DFT results

Compound & Functional & D(E) averaged from about 0.2 eV below to about 0.2 eV above E$_{F}$ [states/eV per atom] \\
\hline
CInNb$_{2}$ MAX phase & rev-vdW-DF2 & 0.440 \\